DFT results

1. MnPdCo<sub>5</sub>Ni in Amm2, no. 38: PBEsol density of states within about 0.4 eV of the Fermi level 1.321 states/eV per atom, spin polarisation near the Fermi level -25.18 %, largest spin moment on one atom 2.634 μB, energy of mixing from MnPdNi6 and MnPdCo6 in the P-6m2 structure -0.046 meV/atom
2. In3GaSb2Bi2 in C2: r2SCAN density of states within about 0.4 eV of the Fermi level 0.054 states/eV per atom, energy of mixing from In2SbBi and Ga2SbBi in the I-42d structure 6.153 meV/atom
3. cubic perovskite BaMoO3 in Pm-3m, Nb substituting for Ba, 1 in 8: r2SCAN (remark: doubtful: the cell's symmetry or starting geometry may have kept it from a lower structure) density of states within about 0.4 eV of the Fermi level 0.462 states/eV per atom
4. MnCoNi<sub>2</sub> in P4/mmm, no. 123, vanadium replacing manganese, substituted fraction x = 1/8: r2SCAN (remark: doubtful) density of states within about 0.4 eV of the Fermi level 0.646 states/eV per atom, spin polarisation near the Fermi level -37.52 %, net spin moment of the cell 46.86 μB, largest spin moment on one atom 3.596 μB
5. W2TiVO8 in P2/m, neutral O vacancy (next to 2 Ti and 1 W), 24-atom cell: r²SCAN+D3(BJ) (remark: not the ground state) density of states within about 0.4 eV of the Fermi level 0.351 states/eV per atom, spin polarisation near the Fermi level 44.87 %, net spin moment of the cell 8.003 μB, largest spin moment on one atom 1.765 μB
6. CuSn<sub>2</sub>Sb<sub>3</sub> in Cc, no. 9, germanium replacing tin (site 2 of 2), substituted fraction x = 1/12: optB88-vdW density of states within about 0.4 eV of the Fermi level 0.201 states/eV per atom
7. BaAuP in P6<sub>3</sub>/mmc, no. 194: rev-vdW-DF2 density of states within about 0.4 eV of the Fermi level 0.172 states/eV per atom
8. Cu<sub>5</sub>AgSn<sub>2</sub>Sb<sub>2</sub> in Pm, no. 6: r2SCAN density of states within about 0.4 eV of the Fermi level 0.358 states/eV per atom, shear modulus (Hill average) 16.18 GPa, Young's modulus (Hill average) 45.83 GPa, highest zone-centre vibration of the computed cell 178.3 cm⁻¹, energy of mixing from Ag3SnSb and Cu3SnSb in the P21/m structure 23.71 meV/atom, Poisson's ratio (Hill average) 0.416
9. YFeIrSi<sub>2</sub> in I-4m2, no. 119, cobalt replacing iron, substituted fraction x = 1/5: SCAN+rVV10 density of states within about 0.4 eV of the Fermi level 0.416 states/eV per atom
10. Ba<sub>3</sub>MgLa<sub>3</sub>Se<sub>8</sub> in R-3m, no. 166, neutral lanthanum-on-barium antisite defect, 30 atoms/cell: r2SCAN density of states within about 0.4 eV of the Fermi level 0.277 states/eV per atom
11. barium iridate in C2/c, no. 15, arsenic replacing oxygen (site 5 of 5), substituted fraction x = 1/18: HSE06 density of states within about 0.4 eV of the Fermi level 0.376 states/eV per atom
12. RuRh<sub>3</sub> in Pm-3m, no. 221: WC density of states within about 0.4 eV of the Fermi level 1.256 states/eV per atom